Simulation summary

HSE06 ΔSCF on r2SCAN+rVV10 geometries predicts that an F atom (in C4F4; bonded to C; F-C 1.34 Å; one of 2 alike) of reacted hexafluorobutadiene (split into C4F4 (on Hf and O) and 2 × F (on Hf)) on clean monoclinic HfO2(001) surface (adsorbate coverage of 0.95 per nm²) (remark: its lab check passed, but had no case like this; the surface is metastable, as it has a lower form; other products may be lower) has a binding energy Eb of the fluorine 1s level with respect to the vacuum level of the surface without adsorbates (calibrated to one measured line) of 692.72 eV.